5-layer stack of MoS2 in AbA BcB CaC BcB AbA stacking, site order: bottom to top, uppercase = anion | HSE06 on r2SCAN+rVV10 geometries (remark: not checked against measurements) | conduction band minimum relative to the vacuum above (at K): -4.214 eV | share of the conduction band minimum on layer 1 from the bottom: 50 % | share of the conduction band minimum on layer 2 from the bottom: 0.00 % | share of the conduction band minimum on layer 3 from the bottom: 0.00 % | share of the conduction band minimum on layer 4 from the bottom: 0.00 % | share of the conduction band minimum on layer 5 from the bottom: 50 %
5-layer stack of BN in Ab Bc Cb Ac Cb stacking, site order: bottom to top, uppercase = anion | r2SCAN+rVV10 (remark: not checked against measurements) | conduction band minimum relative to the vacuum above (at M): -1.243 eV | share of the conduction band minimum on layer 1 from the bottom: 8 % | share of the conduction band minimum on layer 2 from the bottom: 37 % | share of the conduction band minimum on layer 3 from the bottom: 39 % | share of the conduction band minimum on layer 4 from the bottom: 14 % | share of the conduction band minimum on layer 5 from the bottom: 2 %
5-layer stack of WSe2 in AbA BaB CbC BcB CbC stacking, site order: bottom to top, uppercase = anion | r2SCAN+rVV10 (remark: not checked against measurements) | conduction band minimum relative to the vacuum above (at 0.53 of the way from Γ to K): -3.830 eV | share of the conduction band minimum on layer 1 from the bottom: 4 % | share of the conduction band minimum on layer 2 from the bottom: 14 % | share of the conduction band minimum on layer 3 from the bottom: 33 % | share of the conduction band minimum on layer 4 from the bottom: 35 % | share of the conduction band minimum on layer 5 from the bottom: 14 %
5-layer stack of WS2 in AbA CaC AbA BcB CbC stacking, site order: bottom to top, uppercase = anion | r2SCAN+rVV10 (remark: not checked against measurements) | conduction band minimum relative to the vacuum above (at 0.53 of the way from Γ to K): -4.124 eV | share of the conduction band minimum on layer 1 from the bottom: 13 % | share of the conduction band minimum on layer 2 from the bottom: 40 % | share of the conduction band minimum on layer 3 from the bottom: 30 % | share of the conduction band minimum on layer 4 from the bottom: 14 % | share of the conduction band minimum on layer 5 from the bottom: 4 %